First-principles data

InCu (space group P6₃/mmc), -1.5% uniaxial strain along [1-100]
functional: MACE-MPA-0 (machine-learned potential)
cell volume per atom: 19.3 Å3/atom

Cd₂Ba (space group Fd-3m), on the lattice of BaIn2
functional: HISS
electronic DOS in a window of about ±0.2 eV centered on the Fermi energy: 0.790 states/eV per atom